Simulation summary

We ran r2SCAN on SrCa₈Pd₆ (R-3) and found that its states at the Fermi level per eV per atom of its element (Sr 4d) is 0.46, its states at the Fermi level per eV per atom of its element (Ca 3d) is 0.33 and its states at the Fermi level per eV per atom of its element (Pd 4d) is 0.071.
We ran r2SCAN on SrNiSn₃ (I4mm) and found that its states at the Fermi level per eV per atom of its element (Sr 4d) is 0.18, its states at the Fermi level per eV per atom of its element (Ni 3d) is 0.37, its states at the Fermi level per eV per atom of its element (Sn 5s) is 0.054 and its states at the Fermi level per eV per atom of its element (Sn 5p) is 0.30.
We ran r2SCAN on V₃C₂ (Cmcm) and found that its states at the Fermi level per eV per atom of its element (V 3d) is 0.68 and its states at the Fermi level per eV per atom of its element (C 2p) is 0.067.
We ran r²SCAN+rVV10 on AgSn2Sb (R-3m) and found that its states at the Fermi level per eV per atom of its element (Ag 4d) is 0.044, its states at the Fermi level per eV per atom of its element (Sn 5s) is 0.077, its states at the Fermi level per eV per atom of its element (Sn 5p) is 0.45, its states at the Fermi level per eV per atom of its element (Sb 5s) is 0.046 and its states at the Fermi level per eV per atom of its element (Sb 5p) is 0.28.
When Li₄MnAlO₆ (C2) is calculated with r²SCAN+U, the states at the Fermi level per eV per atom of its element (Mn 3d) is 0.48, the states at the Fermi level per eV per atom of its element (Al 3p) is 0.005 and the states at the Fermi level per eV per atom of its element (O 2p) is 0.69.
When ZrPtSi₂ (Cmcm) is calculated with r2SCAN, the states at the Fermi level per eV per atom of its element (Zr 4d) is 0.38, the states at the Fermi level per eV per atom of its element (Pt 5d) is 0.046 and the states at the Fermi level per eV per atom of its element (Si 3p) is 0.054.
We ran r2SCAN on Sr₃Ir₄In₄ (I-43m) and found that its states at the Fermi level per eV per atom of its element (Sr 4d) is 0.35, its states at the Fermi level per eV per atom of its element (Ir 5d) is 0.78, its states at the Fermi level per eV per atom of its element (In 5s) is 0.081 and its states at the Fermi level per eV per atom of its element (In 5p) is 0.43.
We ran r2SCAN on InSn (P4/mmm) and found that its states at the Fermi level per eV per atom of its element (In 5s) is 0.14, its states at the Fermi level per eV per atom of its element (In 5p) is 0.26, its states at the Fermi level per eV per atom of its element (Sn 5s) is 0.082 and its states at the Fermi level per eV per atom of its element (Sn 5p) is 0.49.
We ran r2SCAN on TiFe2Pd9 (P4/mmm) and found that its states at the Fermi level per eV per atom of its element (Ti 3d) is 0.47, its states at the Fermi level per eV per atom of its element (Fe 3d) is 0.33 and its states at the Fermi level per eV per atom of its element (Pd 4d) is 0.31.
When YPtIn4 (Cmcm) is calculated with r2SCAN, the states at the Fermi level per eV per atom of its element (Y 4d) is 0.40, the states at the Fermi level per eV per atom of its element (Pt 5d) is 0.11, the states at the Fermi level per eV per atom of its element (In 5s) is 0.037 and the states at the Fermi level per eV per atom of its element (In 5p) is 0.16.
We ran r2SCAN on RhIrGaAl (P4mm) and found that its states at the Fermi level per eV per atom of its element (Rh 4d) is 0.53, its states at the Fermi level per eV per atom of its element (Ir 5d) is 0.34, its states at the Fermi level per eV per atom of its element (Ga 4s) is 0.015, its states at the Fermi level per eV per atom of its element (Ga 4p) is 0.13 and its states at the Fermi level per eV per atom of its element (Al 3p) is 0.13.
We ran r2SCAN on Co₂GaGe₂ (P-3m1) and found that its states at the Fermi level per eV per atom of its element (Co 3d) is 0.51, its states at the Fermi level per eV per atom of its element (Ga 4s) is 0.020, its states at the Fermi level per eV per atom of its element (Ga 4p) is 0.11, its states at the Fermi level per eV per atom of its element (Ge 4s) is 0.024 and its states at the Fermi level per eV per atom of its element (Ge 4p) is 0.10.
When ScCrB₄ (Pbam) is calculated with r2SCAN, the states at the Fermi level per eV per atom of its element (Sc 3d) is 0.085, the states at the Fermi level per eV per atom of its element (Cr 3d) is 0.11 and the states at the Fermi level per eV per atom of its element (B 2p) is 0.012.
We ran r²SCAN+rVV10 on Y₄SnGeTe₂ (I-4m2) and found that its states at the Fermi level per eV per atom of its element (Y 4d) is 0.15, its states at the Fermi level per eV per atom of its element (Sn 5s) is 0.001, its states at the Fermi level per eV per atom of its element (Sn 5p) is 0.18, its states at the Fermi level per eV per atom of its element (Ge 4s) is 0.00, its states at the Fermi level per eV per atom of its element (Ge 4p) is 0.13 and its states at the Fermi level per eV per atom of its element (Te 5s) is 0.00.
When Ca4Au2N (I4/mmm) is calculated with r2SCAN, the states at the Fermi level per eV per atom of its element (Ca 3d) is 0.24, the states at the Fermi level per eV per atom of its element (Au 5d) is 0.015 and the states at the Fermi level per eV per atom of its element (N 2p) is 0.12.
When Sc₃CoIn₃Sn₂ (P-62m) is calculated with r2SCAN, the states at the Fermi level per eV per atom of its element (Sc 3d) is 0.63, the states at the Fermi level per eV per atom of its element (Co 3d) is 0.34, the states at the Fermi level per eV per atom of its element (In 5s) is 0.023, the states at the Fermi level per eV per atom of its element (In 5p) is 0.13, the states at the Fermi level per eV per atom of its element (Sn 5s) is 0.010 and the states at the Fermi level per eV per atom of its element (Sn 5p) is 0.094.
We ran r2SCAN on Li₂MgPd₂In₂ (R-3m) and found that its states at the Fermi level per eV per atom of its element (Pd 4d) is 0.16, its states at the Fermi level per eV per atom of its element (In 5s) is 0.075 and its states at the Fermi level per eV per atom of its element (In 5p) is 0.55.
We ran r2SCAN on La₂Pt₄In₃Ge (P-4m2) and found that its states at the Fermi level per eV per atom of its element (Ge 4p) is 0.29.
We ran r2SCAN on Ti₃Rh₂Pt (P4/mmm) and found that its states at the Fermi level per eV per atom of its element (Ti 3d) is 1.16, its states at the Fermi level per eV per atom of its element (Rh 4d) is 0.50 and its states at the Fermi level per eV per atom of its element (Pt 5d) is 0.27.
When Y₅In₆ (Immm) is calculated with r2SCAN, the states at the Fermi level per eV per atom of its element (Y 4d) is 1.01, the states at the Fermi level per eV per atom of its element (In 5s) is 0.035 and the states at the Fermi level per eV per atom of its element (In 5p) is 0.24.
We ran r2SCAN on Th2Ru2Tl (Cmmm) and found that its states at the Fermi level per eV per atom of its element (Th 6d) is 0.48, its states at the Fermi level per eV per atom of its element (Th 5f) is 0.19, its states at the Fermi level per eV per atom of its element (Ru 4d) is 0.46, its states at the Fermi level per eV per atom of its element (Tl 6s) is 0.021 and its states at the Fermi level per eV per atom of its element (Tl 6p) is 0.73.
We ran r²SCAN+U+rVV10 on AgNiBr4 (P2/m) and found that its states at the Fermi level per eV per atom of its element (Ag 4d) is 0.69, its states at the Fermi level per eV per atom of its element (Ni 3d) is 0.022 and its states at the Fermi level per eV per atom of its element (Br 4p) is 0.48.
We ran r2SCAN on YTaFe (P4/nmm) and found that its states at the Fermi level per eV per atom of its element (Y 4d) is 0.83, its states at the Fermi level per eV per atom of its element (Ta 5d) is 0.61 and its states at the Fermi level per eV per atom of its element (Fe 3d) is 0.34.
When TaAgAu2 (R3m) is calculated with r2SCAN, the states at the Fermi level per eV per atom of its element (Ta 5d) is 0.82, the states at the Fermi level per eV per atom of its element (Ag 4d) is 0.039 and the states at the Fermi level per eV per atom of its element (Au 5d) is 0.084.
When In₃Te₂Se₂ (C2/m) is calculated with r²SCAN+rVV10, the states at the Fermi level per eV per atom of its element (In 5s) is 0.17, the states at the Fermi level per eV per atom of its element (In 5p) is 0.067, the states at the Fermi level per eV per atom of its element (Te 5s) is 0.011, the states at the Fermi level per eV per atom of its element (Te 5p) is 0.19 and the states at the Fermi level per eV per atom of its element (Se 4p) is 0.12.
When Y₃Al₄Ge₂ (C2/m) is calculated with r2SCAN, the states at the Fermi level per eV per atom of its element (Y 4d) is 0.53, the states at the Fermi level per eV per atom of its element (Al 3p) is 0.15, the states at the Fermi level per eV per atom of its element (Ge 4s) is 0.024 and the states at the Fermi level per eV per atom of its element (Ge 4p) is 0.095.
When Au₂Zn₄Sn (P4₂/mnm) is calculated with r2SCAN, the states at the Fermi level per eV per atom of its element (Au 5d) is 0.064, the states at the Fermi level per eV per atom of its element (Zn 3d) is 0.006, the states at the Fermi level per eV per atom of its element (Sn 5s) is 0.054 and the states at the Fermi level per eV per atom of its element (Sn 5p) is 0.61.
We ran r²SCAN+rVV10 on Hf₃Te₄S₂ (P3m1) and found that its states at the Fermi level per eV per atom of its element (Hf 5d) is 0.22, its states at the Fermi level per eV per atom of its element (Te 5s) is 0.003, its states at the Fermi level per eV per atom of its element (Te 5p) is 0.071 and its states at the Fermi level per eV per atom of its element (S 3p) is 0.015.
We ran r2SCAN on alpha-MoB₂ and found that its states at the Fermi level per eV per atom of its element (Mo 4d) is 1.09 and its states at the Fermi level per eV per atom of its element (B 2p) is 0.15.
We ran r2SCAN on Pd₂InAl (P2₁) and found that its states at the Fermi level per eV per atom of its element (Pd 4d) is 0.16, its states at the Fermi level per eV per atom of its element (In 5s) is 0.074, its states at the Fermi level per eV per atom of its element (In 5p) is 0.29 and its states at the Fermi level per eV per atom of its element (Al 3p) is 0.30.
When La₂ZrIr₄Ge₃ (P-4m2) is calculated with r2SCAN, the states at the Fermi level per eV per atom of its element (La 5d) is 0.48, the states at the Fermi level per eV per atom of its element (La 4f) is 0.078, the states at the Fermi level per eV per atom of its element (Zr 4d) is 0.58, the states at the Fermi level per eV per atom of its element (Ir 5d) is 0.27, the states at the Fermi level per eV per atom of its element (Ge 4s) is 0.029 and the states at the Fermi level per eV per atom of its element (Ge 4p) is 0.28.
We ran r2SCAN on Y₆GeSe₃S₂ (C2/m) and found that its states at the Fermi level per eV per atom of its element (Y 4d) is 0.59, its states at the Fermi level per eV per atom of its element (Ge 4s) is 0.005, its states at the Fermi level per eV per atom of its element (Ge 4p) is 0.11, its states at the Fermi level per eV per atom of its element (Se 4p) is 0.076 and its states at the Fermi level per eV per atom of its element (S 3p) is 0.047.